GeSi (#186) | DD-r2SCANH with spin-orbit coupling | calculated bandgap energy 1.0 eV; vs observed: Si0.5Ge0.5 (alloy, amorphous): optical gap 1.45 eV (film, hydrogenated a-Si,Ge:H, about 50 at.% Ge, glow discharge, Tauc plot)
V2Pb3O8 (#15) | r²SCAN | calculated bandgap energy 3.2 eV